Computed values

r²SCAN run on KErO2 (space group R-3m), at 600 K finished: median phonon mean free path for heat conduction = 15 nm, median speed of heat-carrying phonons = 3.0 km s⁻¹, median phonon scattering time for heat-carrying modes = 4.2 ps
r²SCAN run on CdBeSe2 (space group Pmc2_1, No. 26), evaluated at temperature T = 600 K finished: median phonon mean free path for heat conduction = 55 nm, median speed of heat-carrying phonons = 2.0 km s⁻¹, median phonon scattering time for heat-carrying modes = 25 ps
r²SCAN run on CaY2O4 (space group Cmcm, No. 63), evaluated at temperature T = 600 K finished: median phonon mean free path for heat conduction = 3.1 nm, median speed of heat-carrying phonons = 3.4 km s⁻¹, median phonon scattering time for heat-carrying modes = 0.97 ps
r²SCAN run on CuScSe2 (space group C2/m, No. 12), evaluated at temperature T = 300 K finished: median phonon mean free path for heat conduction = 42 nm, median speed of heat-carrying phonons = 2.3 km s⁻¹, median phonon scattering time for heat-carrying modes = 17 ps
r²SCAN run on Sr2SnO4 (distrontium stannate) (space group P4_2/ncm, No. 138), evaluated at temperature T = 300 K finished: median phonon mean free path for heat conduction = 4.9 nm, median speed of heat-carrying phonons = 2.7 km s⁻¹, median phonon scattering time for heat-carrying modes = 2.6 ps
r2SCAN+U run on monoclinic iron(III) arsenate, evaluated at temperature T = 300 K finished: median phonon mean free path for heat conduction = 29 nm, median speed of heat-carrying phonons = 2.8 km s⁻¹, median phonon scattering time for heat-carrying modes = 9.3 ps
r²SCAN run on Co23B6 (space group Fm-3m), at 600 K finished: median phonon mean free path for heat conduction = 14 nm, median speed of heat-carrying phonons = 3.0 km s⁻¹, median phonon scattering time for heat-carrying modes = 4.8 ps
r2SCAN+U run on La2CuFeO6 (space group R-3), at 300 K finished: median phonon mean free path for heat conduction = 2.3 nm, median speed of heat-carrying phonons = 2.5 km s⁻¹, median phonon scattering time for heat-carrying modes = 1.1 ps
r2SCAN+U run on Zn2Mo3O8 (space group P63mc), at 600 K finished: median phonon mean free path for heat conduction = 30 nm, median speed of heat-carrying phonons = 3.6 km s⁻¹, median phonon scattering time for heat-carrying modes = 6.5 ps
r²SCAN run on TaPt3 (space group Pmmn), at 600 K finished: median phonon mean free path for heat conduction = 5.3 nm, median speed of heat-carrying phonons = 1.7 km s⁻¹, median phonon scattering time for heat-carrying modes = 3.9 ps
r2SCAN+U run on Fe(SeO4)F (space group P-1, No. 2), evaluated at temperature T = 300 K finished: median phonon mean free path for heat conduction = 20 nm, median speed of heat-carrying phonons = 2.7 km s⁻¹, median phonon scattering time for heat-carrying modes = 6.7 ps
r2SCAN+rVV10 run on KTbGeS4 (space group P2_1, No. 4), evaluated at temperature T = 300 K finished: median phonon mean free path for heat conduction = 19 nm, median speed of heat-carrying phonons = 2.1 km s⁻¹, median phonon scattering time for heat-carrying modes = 8.1 ps
r²SCAN run on CuMg2V2O8 (space group P21/c), at 600 K finished: median phonon mean free path for heat conduction = 23 nm, median speed of heat-carrying phonons = 3.7 km s⁻¹, median phonon scattering time for heat-carrying modes = 4.8 ps
r²SCAN run on Li2BaMg(PO4)2 (space group P-3, No. 147), evaluated at temperature T = 600 K finished: median phonon mean free path for heat conduction = 12 nm, median speed of heat-carrying phonons = 3.5 km s⁻¹, median phonon scattering time for heat-carrying modes = 2.9 ps
r2SCAN+rVV10 run on SrCaTe2 (space group P4/mmm, No. 123), evaluated at temperature T = 300 K finished: median phonon mean free path for heat conduction = 28 nm, median speed of heat-carrying phonons = 1.9 km s⁻¹, median phonon scattering time for heat-carrying modes = 13 ps
r2SCAN+U run on YFeW2O8 (space group P-1), at 600 K finished: median phonon mean free path for heat conduction = 6.2 nm, median speed of heat-carrying phonons = 2.3 km s⁻¹, median phonon scattering time for heat-carrying modes = 2.8 ps